Task: estimate the r2SCAN result for La4 N2 S1 (#12).
Answer: Im ε_inter at ħω = 0.5 eV 34, Im ε_inter at ħω = 0.75 eV 22, Im ε_inter at ħω = 1 eV 20, Im ε_inter at ħω = 1.25 eV 16, Im ε_inter at ħω = 1.5 eV 9.9 and Im ε_inter at ħω = 2 eV 5.2

Task: estimate the r2SCAN result for IrPtZn5 (P4/mmm).
Answer: Im ε_inter at ħω = 0.5 eV 60, Im ε_inter at ħω = 0.75 eV 39, Im ε_inter at ħω = 1 eV 26, Im ε_inter at ħω = 1.25 eV 20, Im ε_inter at ħω = 1.5 eV 17 and Im ε_inter at ħω = 2 eV 18

Task: estimate the r2SCAN result for V2WCr (P4/mmm).
Answer: Im ε_inter at ħω = 3 eV 25 and Im ε_inter at ħω = 5 eV 14

Q: What does r2SCAN give for Ge1 S4 Sc6 (#63)?
A: The Im ε_inter at ħω = 0.5 eV is 78, the Im ε_inter at ħω = 0.75 eV is 38, the Im ε_inter at ħω = 1 eV is 30, the Im ε_inter at ħω = 1.25 eV is 23, the Im ε_inter at ħω = 1.5 eV is 17 and the Im ε_inter at ħω = 2 eV is 7.4.